Computed values

Sn5S9Se in Cm, sheet, 2 layers | PBE+D3(BJ) (remark: doubtful) | electron effective mass m*: 0.39 m_0
monoclinic ordered ZrS$_{0.5}$Se$_{1.5}$ in Cm, no. 8 | r²SCAN+D3(BJ) (remark: doubtful) | electron effective mass m*: 0.55 m_0
monoclinic ordered Sc$_{0.6}$Al$_{0.4}$N in C2/m, no. 12 | GGA-PBEsol | electron effective mass m*: 0.31 m_0
trigonal Ba$_{2}$N$_{2}$O$_{12}$Si$_{6}$Sr in P3, no. 143 | r²SCAN | electron effective mass m*: 0.51 m_0